monoclinic ZnCdInPN4 (Pc) / PET-OMat-S (machine-learned potential) / transverse speed of sound in a polycrystal: 3.266 km/s / elastic Debye temperature: 463.8 K
Na3LiH4Te4 (P1) / r2SCAN (remark: doubtful) / transverse speed of sound in a polycrystal: 0.965 km/s / elastic Debye temperature: 105.7 K